Simulation summary

With MACE-MPA-0 (machine-learned potential), we obtain for Sc3SeS2 (Immm) a volume per atom of 19 A^3/atom.
Calculations on Sc4Zn3CdSn4 (Imm2) with PET-OMAD-S (machine-learned potential) yield a volume per atom of 20 A^3/atom.
With PBEsol, we obtain for SrAgO2 (P4/mmm) (+1.6% uniaxial strain along [001]) a volume per atom of 15 A^3/atom.
With MS-B86bl, we obtain for CuAl2-type In2Cu a volume per atom of 20 A^3/atom.